C11H12N4O (space group P-1) / r2SCAN+rVV10 / N 2p orbital occupancy per atom 3.5 / nitrogen 2p band centre (filled states only, valence band top at zero) -4.50 eV
Rb4CdSb2 (space group R-3m) / r2SCAN+rVV10 / Sb 5p orbital occupancy per atom 4.6 / antimony 5p band centre (filled states only, valence band top at zero) -0.67 eV